When an R-stacked MoSe₂(top)/WSe₂(bottom) bilayer in the AbA CaC registry (sites lettered from the bottom, anions in capitals, strained to a common lattice) is calculated with rev-vdW-DF2 (remark: not checked against measurements), the theoretical band gap is 1.21 eV. We ran HSE06 on r2SCAN+rVV10 geometries on wurtzite ZnO co-doped with Li (4.17% of cation sites) and Ga (4.17% of cation sites) (stress-free, one quasi-random Zn44Li2Ga2O48 cell) (remark: this method missed its lab check) and found that its theoretical band gap (counting any defect levels) is 2.54 eV.